reaction Cu(acac)* → Cu* + acac* on Al-terminated θ-CuAl2(001), acac: acetylacetonate
functional: RPBE//rev-vdW-DF2
remark: the surface itself rearranges; the saddle has no imaginary mode on a rigid slab
E$_{a}$ from the adsorbed reactant: 0.23 eV